r2SCAN+rVV10 predicts that La4GaTeS2 (space group No. 10) has a reflectivity for light of wavelength 450 nm of 24 %, a reflectivity for light of wavelength 550 nm of 30 %, a reflectivity for light of wavelength 633 nm of 37 % and a reflectivity for light of wavelength 650 nm of 38 %.
r2SCAN predicts that SrPt2B2C (space group No. 139) has a reflectivity for light of wavelength 450 nm of 44 %, a reflectivity for light of wavelength 550 nm of 49 %, a reflectivity for light of wavelength 633 nm of 50 % and a reflectivity for light of wavelength 650 nm of 50 %.
r2SCAN gives LaMg6Sn2 (space group No. 123) a reflectivity for light of wavelength 450 nm of 68 %, a reflectivity for light of wavelength 550 nm of 68 %, a reflectivity for light of wavelength 633 nm of 69 % and a reflectivity for light of wavelength 650 nm of 69 %.
r2SCAN gives LaY2HfN4 (space group No. 10) a reflectivity for light of wavelength 450 nm of 21 %, a reflectivity for light of wavelength 550 nm of 17 %, a reflectivity for light of wavelength 633 nm of 9 % and a reflectivity for light of wavelength 650 nm of 7 %.